DFT results

At the LAK on r2SCAN geometries level, an O atom (bonded to 4 In and 1 Zn; 2.74 Å from the defect) at an O vacancy holding one H (charge -1; as H on metal; the missing O was bonded to 2 In and 1 Ga; nearest metals Ga at 1.5 Å, In at 1.8 Å, In at 2.3 Å, Zn at 3.1 Å and Zn at 3.2 Å) in InGaZnO4 (amorphous, quench rate = 3 K/ps) (remark: such values missed their lab check; a learned potential made the glass; it may ionize in a larger cell; metals trap two of the electrons, and in HSE06 such forms are almost never as stable as charge +1) shows a ¹⁷O quadrupole coupling C_Q (eQV_zz/h) of 2.51 MHz. According to harmonic transition-state theory on RPBE//rev-vdW-DF2, the loss of one F atom from adsorbed AlFI to the Al/Ir-terminated IrAl(110) surface, leaving AlI* and F* has a decadic logarithm of the forward rate coefficient in s⁻¹ at 200 °C of 1.5, a decadic logarithm of the forward rate coefficient in s⁻¹ at 300 °C of 3.4, a decadic logarithm of the forward rate coefficient in s⁻¹ at 400 °C of 4.7 and a log10 of the reverse reaction rate per site in s⁻¹ at unit coverages and 300 °C of 9.2. According to r2SCAN, a regular Hf-O bond near the interface of HfO2 on Si(001) (1.7 Å into the amorphous HfO2 from interface 1, the upper (001) face of Si against HfO2, total charge 0, reaction: among the atoms of Hf-O + H2, a step that breaks Si-O and H-H and forms Si-H, O-Hf and O-H) (remark: one path at one site in one model; a more direct path may be much lower; an end point may not be fully relaxed; more than one step, with one saddle converged; the path dips below its start; only H's modes are counted, with one too many at the saddle; not checked against measurements) has a zero-point energy correction to the forward activation energy, with hydrogen of 0.109 eV, a forward-barrier shift from zero-point motion with deuterium of 0.077 eV, a zero-point contribution to the barrier of the back reaction with hydrogen of -0.013 eV, a ΔE_ZPE,rev (D) of -0.009 eV, a ΔE_ZPE (reaction, H) of 0.121 eV and a reaction ZPE change, products minus reactants, with D of 0.086 eV. At the r2SCAN+rVV10 level, a shorted capacitor of polar (Pca21) HfO2 (111) between N-ended VN(111) electrodes (6 cation planes thick, rock-salt VN strained to fit the film, abrupt single-domain model, polarization counted from cubic fluorite) (remark: this method missed its lab check; the electrode is strained by up to 7.3%; an electrode reconstructed; sensitive to the k-mesh; sensitive to spin; includes any change in the interface's bonding) shows an electron barrier change ΔΦn upon polarization switching (away from the electrode minus toward it) of -0.20 eV, a thick-film-scaled ΔΦB for electrons (P away from electrode − P toward electrode) of -0.19 eV and an effective screening length of the electrodes of -0.026 Å. At the r2SCAN+rVV10 level, acetic acid adsorbed on Cu2O(100) with 5.6 bridging OH per nm² (a model of copper's native oxide) (1.43 nm² cell) shows a change in the cell's dipole moment on adsorption (positive if its positive end points outward) of 0.16 e Å, a zero-point energy correction to the adsorption energy of 0.05 eV and an entropy change on adsorption (harmonic approximation, 250 °C, 1 bar) of -173 J/(mol K). At the PBE0-D3(BJ) level, the gas-phase reaction HfCl4(OH2) → HfCl4 + H2O (remark: not checked against measurements) shows a bond dissociation enthalpy (BDE) at 298 K of 58.6 kJ/mol and a reaction entropy at 298 K and 1 bar of 121 J/(mol K). According to binary-encounter-Bethe (BEB) theory on Hartree-Fock orbitals with an ωB97M-V threshold, gaseous TiCpF3 (name: (cyclopentadienyl)trifluorotitanium) (remark: not checked against measurements; Hartree-Fock's electronic state may differ from DFT's) has a total electron-impact ionization cross section Q_ion(70 eV) of 14.5 Å², a total electron-impact ionization cross section Q_ion(100 eV) of 14.9 Å², a total electron-impact ionization cross section Q_ion(200 eV) of 12.8 Å², a total electron-impact ionization cross section Q_ion(500 eV) of 8.02 Å² and a total electron-impact ionization cross section Q_ion(1000 eV) of 5.01 Å². According to PBE0-D3(BJ)//ωB97X-D3(BJ), the GeO + Br channel of gas-phase GeOBr dissociation (remark: not checked against measurements) has a bond dissociation energy (BDE) at 0 K of 1.12 eV. According to LDA, wurtzite GaN alloyed with Zn and Ti at 12.5% and 12.5% of the cation sites, respectively (stress-free, Ga36Zn6Ti6N48 SQS supercell, one configuration) (remark: the same calculation in r2SCAN+rVV10 missed its lab check) has an ε∞ perpendicular to c of 6.40 and an εzz^∞ (z ∥ c) of 6.78. At the r2SCAN+rVV10//rev-vdW-DF2 level, the reaction C6H6* → CHCHCHCHCHCH* on Al-terminated γ-TiAl(110) (remark: not checked against measurements; the slab's lower magnetic state isn't used) shows a reaction energy with each species adsorbed separately of 0.36 eV. At the r2SCAN+rVV10 on rescaled PBEsol geometries level, the step along [1-10] on the (110) surface of RuAl in Pm-3m (unreconstructed, one layer high, from the vicinal (2 2 -1) surface with terraces 6.0 Å wide, lowest-energy edge termination in PBEsol at midway chemical potentials, whose least coordinated atom is Al with 7 neighbours, with 0.5 more Al atoms per period than the crystal and its terraces would have) (remark: such dipoles came out smaller than the few measured ones) shows a dipole moment per step-edge period μ_step (positive for a work function decrease) of 0.087 D. At the r2SCAN+rVV10 level, Sm-substituted polar orthorhombic Hf0.5Zr0.5O2 with Sm on 6.25% of cation sites and 1.56% of the O sites vacant to compensate it (σ = 0, Hf15Zr15Sm2O63 SQS (one configuration), homogeneous P reversal through P4_2/nmc) (remark: the tetragonal structure is distorted) shows an average anion displacement during polarization switching, measured against the cations of 0.533 Å and an average dynamical charge per anion along the switching path of -1.96 e.